Computed values

Compound  Symmetry  Functional  Result
La₂YNbO₇  Ama2  DFT (PBEsol)  crystal density 6.183 g/cc; mean nearest-neighbor separation 2.109 Å; unit-cell parameter a 7.668 Å; b lattice parameter 7.431 Å; unit-cell edge length c 10.78 Å; mean bond length at the La site for 4-fold coordination 2.400 Å
Al2InNP2  Pm  r2SCAN meta-GGA  crystal density 3.712 g/cc; mean nearest-neighbor separation 2.153 Å; unit-cell parameter a 6.441 Å; b lattice parameter 3.712 Å; unit-cell edge length c 9.161 Å; β angle of the conventional unit cell 90.97 deg
Fe3Co3Pd2PtNi3  Pm  DFT (PBEsol)  crystal density 10.87 g/cc; mean nearest-neighbor separation 2.474 Å; unit-cell parameter a 6.933 Å; b lattice parameter 2.608 Å; unit-cell edge length c 8.574 Å; β angle of the conventional unit cell 113.8 deg
LaBiScAlO6  I-4  DFT (PBEsol)  crystal density 7.266 g/cc; mean nearest-neighbor separation 2.025 Å; unit-cell parameter a 5.481 Å; unit-cell edge length c 7.849 Å; mean bond length at the La site for 8-fold coordination 2.610 Å; mean bond length at the Bi site for 8-fold coordination 2.589 Å